First-principles data

Compound; Symmetry; Case; Theory; Result
rhombohedral Li₂MgSe₂ (lithium magnesium selenide); R3m; bands: hse06, direction: fastest, kelvin: 300, field: 100, length: 50; ensemble Monte Carlo (on r2SCAN's valleys corrected by HSE06); "maximum of the electron velocity–field curve 1.44 10⁷ cm/s; applied field needed to bring electrons to 90% of their highest drift velocity 110 kV/cm; electron peak-velocity field 150 kV/cm; electron velocity roll-off from the peak field Ep to 2E_p 33 %; drift velocity of electrons in an electric field of 100 kV/cm 1.22 10⁷ cm/s; mean electron energy ⟨E⟩ (F = 100 kV/cm) 0.086 eV"
cubic intermetallic Li₂ZnGa; P4̄3m; -; DFT-r2SCAN; formation energy -0.29 eV per atom
cubic Ag₃Sn₅P₆ (silver tin phosphide); I4̄3m; -; r2SCAN+rVV10; "shear modulus μ 31 GPa; Young's modulus 79 GPa"
rhombohedral GaAl₄N₅ (gallium aluminum nitride); R3m; (112̄0) surface plane; DFT-r2SCAN; E_surf 2.40 J/m2